compound; case; method; distance of the bismuth atom from its nominal lattice position [angstrom]
β-SiC; Bi atom occupying a C lattice site (Bi(C)), q = +1; r2SCAN; 0.00